* Si0.5Ge0.5(100)(2×1) with one H on each dimer atom and 0.8 HCl per nm² adsorbed onto it, 1.23 nm² cell: r²SCAN+rVV10 (remark: a rebuilt layer, which a real surface needn't reach; from a provisional projection; one random arrangement of the alloy) mean ICOHP of the intact back bonds to Ge, Si before the modification (surface Si bonded to 1 Cl of the added atoms) -5.34 eV, mean ICOHP of the intact back bonds to Ge, Si after the modification (surface Si bonded to 1 Cl of the added atoms) -5.30 eV